First-principles data

With rev-vdW-DF2 on r2SCAN+rVV10 geometries, we obtain for one CO molecule in normal-density SiO2 continuous random network generated by bond switching (passing through a ring of 8 Si and 8 O at one periodic cell's bottleneck, centred 2.01 Å from the nearest atom of the undisturbed structure, closest contact 2.48 Å between C of the gas and O of the glass) (remark: not checked against measurements; the glass is a bond-switching model) a percolation barrier for permeation through the glass, measured from the free gas of 1.01 eV and a diffusion barrier (highest point on the lowest-barrier path through the glass, relative to the lowest-energy site) of 1.27 eV.